Task: estimate the HSE12 result for tetragonal AlCuSiSe<sub>4</sub> in I-4.
Answer: computed bandgap energy 3.43 eV

Q: What does HISS+SOC give for Pt5Zn in Cmmm?
A: The computed bandgap energy is 0.00 eV.